First-principles data

Compound; Space group; Case; Functional; Remark; Result
Ba2PtGa; R3m; -; hybrid DFT (HSE06); -; electronic DOS in a window of about ±0.4 eV centered on the Fermi energy 0.761 states/eV per atom
Hf3SiC; Cmcm; -; hybrid DFT (HSE06); -; electronic DOS in a window of about ±0.4 eV centered on the Fermi energy 0.401 states/eV per atom
Pd₅AgP; P4/mmm; Hg-on-Ag substitution (Hg_Ag), 1 in every 4 substituted; BEEF-vdW; -; electronic DOS in a window of about ±0.4 eV centered on the Fermi energy 0.499 states/eV per atom
Ag₂Cu₃In; P3m1; neutral Cu-site vacancy (V_Cu) (site 1 of 6), simulation box of 48 atoms; SG4; -; electronic DOS in a window of about ±0.4 eV centered on the Fermi energy 0.321 states/eV per atom
VFe₂Pd₆; Fmmm; -; DFT (r2SCAN); doubtful; "electronic DOS in a window of about ±0.4 eV centered on the Fermi energy 0.664 states/eV per atom; near-EF spin polarization -53.15 %; max. atomic spin moment ms 3.385 μB"
Ca₂HfPt₄Ga₃; P4̄m2; neutral native Hf interstitial (Hfᵢ), simulation box of 30 atoms; mBEEF; -; electronic DOS in a window of about ±0.4 eV centered on the Fermi energy 0.488 states/eV per atom
CaFe4Sb12; Im-3; As substituting for Sb, 1 in 24; DFT (r2SCAN); -; "electronic DOS in a window of about ±0.4 eV centered on the Fermi energy 0.429 states/eV per atom; near-EF spin polarization -80.74 %; total magnetization of the cell 3.979 μB; max. atomic spin moment ms 0.855 μB"
WFe₂Ni; I4̄m2; Mn-on-W substitution (Mn_W), 1 in every 8 substituted; DFT-PBEsol; doubtful; "electronic DOS in a window of about ±0.4 eV centered on the Fermi energy 0.954 states/eV per atom; near-EF spin polarization -13.21 %; total magnetization of the cell 19.97 μB; max. atomic spin moment ms 2.331 μB"
Mg₂ZrPt₃; P3̄m1; Cd-on-Mg substitution (Cd_Mg) (site 3 of 3), 1 in every 12 substituted; hybrid DFT (HSE06); -; electronic DOS in a window of about ±0.4 eV centered on the Fermi energy 0.396 states/eV per atom
MoCu₅; R32; -; DFT-PBEsol; -; "electronic DOS in a window of about ±0.4 eV centered on the Fermi energy 0.746 states/eV per atom; near-EF spin polarization 7.78 %; max. atomic spin moment ms 0.654 μB"
In₃NPSb; Cm; neutral P antisite on the N site (P_N) (site 2 of 2), simulation box of 36 atoms; HISS; -; electronic DOS in a window of about ±0.4 eV centered on the Fermi energy 0.074 states/eV per atom
Pd₈Al₂Sb; C2/m; -; DFT-PBEsol; -; "electronic DOS in a window of about ±0.4 eV centered on the Fermi energy 0.427 states/eV per atom; Voigt–Reuss–Hill shear modulus 42.40 GPa; Young's modulus (Voigt–Reuss–Hill average) 117.2 GPa; isotropic Poisson ratio (VRH) 0.382; vL (polycrystal) 4.636 km s⁻¹; shear sound speed (polycrystalline) 2.024 km s⁻¹"
YbBi₂O₄I; P4/mmm; -; PBEsol+D3(BJ); -; electronic DOS in a window of about ±0.4 eV centered on the Fermi energy 0.596 states/eV per atom
HfTi₅V₂N₄; Pm; -; DFT-PBEsol; -; "electronic DOS in a window of about ±0.4 eV centered on the Fermi energy 0.563 states/eV per atom; Voigt–Reuss–Hill shear modulus 105.3 GPa; Young's modulus (Voigt–Reuss–Hill average) 272.6 GPa; isotropic Poisson ratio (VRH) 0.294"
La5Ru2; P-1; Ir substituting for Ru, 1 in 8; DFT-PBEsol; -; electronic DOS in a window of about ±0.4 eV centered on the Fermi energy 1.006 states/eV per atom
Nb₃AsTe₃; P6₃/m; I-on-Te substitution (I_Te), 1 in every 18 substituted; N12; -; electronic DOS in a window of about ±0.4 eV centered on the Fermi energy 0.487 states/eV per atom